First-principles data

formula, symmetry, system, method, remark, γ_surf [J m-2], expt.
Sc2HfGe2, P4/mbm, "(100) surface, 10.7 Å film", PET-OMAD-S (machine-learned potential), -, 1.8, -
Fe2Co2PtNi, P-3m1, "(10-10) surface, 10.5 Å film", MACE-MPA-0 (machine-learned potential), -, 2.1, -
Ta5Mn4Rh, P4/mmm, "(110) surface, 8.5 Å film", MACE-MPA-0 (machine-learned potential), -, 2.3, -
Ta2NbSiC4, P3m1, "(11-20) facet, d_slab = 6.6 Å", PET-MAD-S 1.6 (machine-learned potential), -, 2.2, -
MgZr6Bi2, P-62m, "(10-10) facet, d_slab = 20.2 Å", SevenNet-0 (machine-learned potential), -, 1.0, -
Ti2Nb2CN3, P4/mmm, "(110) surface, 6.5 Å film", r2SCAN+D3(BJ), -, 1.9, -
alpha-Cr, -, "(311) facet, d_slab = 11.5 Å", LDA, doubtful: it includes the strain energy of another functional's geometry, 4.0, "Cr (bcc, Im-3m): mean surface energy = 2.2 J/m²"
MgLa2P2, P4/mbm, "(101) surface, 10.6 Å film", SevenNet-l3i5 (machine-learned potential), -, 1.0, -
SrAg2Zn, R3m, "(11-20) surface, 9.1 Å film", LDA, -, 1.1, -
Sr3Al2Sn2, Immm, "(100) surface, 11.1 Å film", GGA-PBEsol, -, 0.9, -
RbAgH2Br4, I222, "(100) facet, d_slab = 9.2 Å", GGA-PBEsol, -, 0.2, -
HfPd2Au, P4/mmm, "(110) facet, d_slab = 12.1 Å", TM, doubtful: it includes the strain energy of another functional's geometry, 1.7, -
Pt3Ag2, P-3m1, "(0001) facet, d_slab = 11.8 Å", SOGGA, doubtful: it includes the strain energy of another functional's geometry, 1.5, -
MgRuO4, P2/c, "(001) surface, 5.0 Å film", GGA-PBEsol, -, 1.1, -
Y5PtAu4, P4/mmm, "(101) facet, d_slab = 3.5 Å", HSE, doubtful: it includes the strain energy of another functional's geometry, 1.4, -
Pt4Au, I4/m, "(101) facet, d_slab = 10.0 Å", HISS, doubtful: it includes the strain energy of another functional's geometry, 1.9, -
FrCuO, Cmcm, "(100) facet, d_slab = 15.2 Å", r2SCAN+D4, -, 0.3, -
Fr2NbSeBr5, I4mm, "(100) facet, d_slab = 3.8 Å", r2SCAN+SOC, doubtful: it includes the strain energy of another functional's geometry, 0.1, -
Ni7In3, C2/m, "(010) facet, d_slab = 3.8 Å", HSE, doubtful: it includes the strain energy of another functional's geometry, 1.5, -
V5Sb4, I4/m, "(110) surface, 6.9 Å film", r²SCAN, -, 0.5, -
VCoGe, Pnma, "(100) surface, 6.0 Å film", r2SCAN+rVV10, -, 2.3, -
V3CoNi2, P4/mmm, "(101) surface, 9.8 Å film", r²SCAN, -, 3.2, -
ZrAu3, Pmmn, "(100) facet, d_slab = 12.0 Å", GGA-PBEsol, -, 1.5, -
Sc2Au3Ag, P4mm, "(110) facet, d_slab = 7.4 Å", GGA-PBEsol, -, 1.3, -